Simulation summary

formula, space group, functional, formation energy [eV per atom]
Ca2ScSbO6, Fm-3m, SevenNet-0 (machine-learned potential), -2.63